Calculated properties

| compound | symmetry | case | functional | remark | result |
|---|---|---|---|---|---|
| bare molybdenum(110) | - | butylphosphonic acid adsorbed, 1.12 nm² cell, gas at 10 Pa | transition-state theory on r²SCAN+rVV10 | - | log10 θeq of the intact molecule at 250 °C, neglecting reactions 0.0 |
| amorphous oxide with a metal composition of In:Ga:Zn = 3:1:1 | - | In atom (bonded to 6 O; 3.92 Å from the defect) at an O vacancy holding one H (charge +1; as H on metal; the missing O was bonded to 2 In and 1 Ga; nearest metals Ga at 1.6 Å, In at 2.2 Å, In at 2.6 Å, In at 3.2 Å and In at 3.6 Å) | HSE06 on r²SCAN geometries | such values missed their lab check, which had only other elements; a learned potential made the glass; the sign means little, as η is near 1 | ¹¹⁵In NMR quadrupolar coupling parameter C_Q -173 MHz |
| amorphous SiOCN containing 11 atomic percent hydrogen (modeled as Si40O40N18C10H14) | - | one CH4 molecule, at one cell's bottleneck, in a ring of 11 Si, 2 C, 2 N and 7 O atoms, centred 2.29 Å from the nearest atom of the undisturbed glass, closest contact H to H 1.88 Å, at the transition state | r²SCAN+rVV10 | the glass is a bond-switching model | 13th highest harmonic vibrational wavenumber of the guest in the rigid glass 250 cm-1; 14th highest harmonic vibrational wavenumber of the guest in the rigid glass 190 cm-1 |
| As vacancy near the interface of Al2O3 on cation-terminated In0.5Ga0.5As(001) | - | 4.8 Å into the In0.5Ga0.5As from interface 2, the lower cation-terminated (001) face of In0.5Ga0.5As against Al2O3, at a site bonded to 2 Ga + 2 In | HSE06 | one site in one model | spin-only total magnetic moment of the supercell, charge state 0 1 Bohr magnetons; minimum indium–indium separation across the vacancy in the 0 charge state 3.07 Å; largest Hirshfeld-projected spin on any one atom, an In atom, charge state 0 0.22 Bohr magnetons |
| cubic ruthenium silicide (RuSi) | Pm-3m | C at an interstitial site | LAK + defect scattering theory | not checked against measurements; may not be converged with the cell's size | residual resistivity per atomic percent in the dilute limit 16.8 μΩ cm per at.% |
| amorphous oxide with a metal composition of In:Ga:Zn = 1:1:2 | - | O atom (bonded to 1 In and 3 Zn at 1.94 to 2.21 Å), defect-free, quenched sample 4 | HSE06 on r²SCAN geometries | such values missed their lab check; a learned potential made the glass | nuclear quadrupole coupling constant C_Q of ¹⁷O 1.55 MHz |
| gamma-InSe | R3m | F on Se's site, on the 3a site with 3 In neighbours at a mean 2.65 Å | DD-RSH-CAM | this method missed its lab check | trap level Et − Ev (+/-) 1.00 eV; trap depth Ec − Et (+/-) 0.44 eV |
| bare tungsten(110) | - | reaction HfCl4 → HfCl3* + Cl* at a full inhibitor layer of 3-hexyne (bound by hexyne → C6H9* + ½ H2; 3.4 per nm²), 1.48 nm² cell | optB88-vdW//r²SCAN+rVV10 | not checked against measurements; the top may be a constrained point on the way into the layer | ETS relative to the separated reactants 1.10 eV; Ea from the adsorbed state 1.68 eV; ΔE‡ shift of the TS level by the inhibitor (inhibited − uninhibited, best site on each) 3.55 eV |
| gas-phase dissociative electron attachment e⁻ + CH2C≡CH → C2H + CH2⁻ | - | parent molecule: propargyl radical | PBE0-D3(BJ)//ωB97X-D3(BJ) | not checked against measurements | thermodynamic energy threshold E_thr at 0 K 5.90 eV |
| bare ruthenium(0001) | - | reaction CoCp(CO)2 → Co(C5H5)(CO)* + CO* (CoCp(CO)2 = dicarbonyl(cyclopentadienyl)cobalt) at a full inhibitor layer of butanethiol (bound by BuSH → C4H9S* + ½ H2; 5.7 per nm²), less one molecule per cell,, 1.57 nm² cell | optB88-vdW//r²SCAN+rVV10 | not checked against measurements; its electronic state is in doubt; the inhibitors move aside, over an unknown barrier; the top may be a constrained point on the way into the layer | ETS relative to the separated reactants 0.56 eV |
| O vacancy near the interface of amorphous HfO2 on monolayer WSe2 | - | 2.0 Å into the amorphous HfO2 from interface 2, at a site bonded to 3 Hf | HISS | one site in one model; one charge is only metastable; a lower structure may be missing; the same calculation in HSE06 missed its lab check | trap level Et(+2/+1) measured from EV of the WSe2 monolayer 1.89 eV |
| cubic In2O3 | - | native O interstitial adjacent to a Ti-for-In substitution, in its lowest form at each charge | HSE06 | not checked against measurements | relaxation volume of the defect with charge +1, electron chemical potential at the VBM -0.5 Å^3; defect relaxation volume in charge state +1 at EF = E_CBM 5.4 Å^3; lowest (most negative or least positive) strain derivative of the formation energy among defect orientations, (001) biaxial tension, charge state +1, Fermi level at the valence band maximum -16 meV/%; upper bound over defect orientations of the formation energy change per unit tensile biaxial strain in the (001) plane, charge +1, Fermi level at VBM 33 meV/%; lowest slope of formation energy vs. tensile strain among defect orientations, uniaxial stress along [110], charge +1, Fermi level at the valence band maximum -20 meV/%; max. dE_f/dε over orientations (uniaxial stress ∥ [110], tensile ε > 0, q = +1, EF = E_VBM) 20 meV/% |